r²SCAN run on rhombohedral KSb5O12 (space group #160) finished: total magnetic moment per atom = 0.00 Bohr magnetons per atom
r2SCAN+rVV10 run on rhombohedral Ga4B9N9S4 (space group #166) finished: total magnetic moment per atom = 0.00 Bohr magnetons per atom
r²SCAN run on trigonal Sn6Au3Pt (space group #156) finished: total magnetic moment per atom = 0.00 Bohr magnetons per atom
PBE run on rhombohedral SnCo5Fe2Mn2 (space group #166) finished: total magnetic moment per atom = 1.90 Bohr magnetons per atom
r²SCAN run on NaCuOF (space group Pmmm) finished: total magnetic moment per atom = 0.00 Bohr magnetons per atom
HSE06+D3 run on trigonal MgBrCl (space group #156) finished: total magnetic moment per atom = 0.00 Bohr magnetons per atom
r²SCAN run on orthorhombic NiMn2Si6 (space group #65) finished: total magnetic moment per atom = 0.00 Bohr magnetons per atom
r²SCAN run on tetragonal Gd4Si2Bi (space group #122) finished: total magnetic moment per atom = 4.14 Bohr magnetons per atom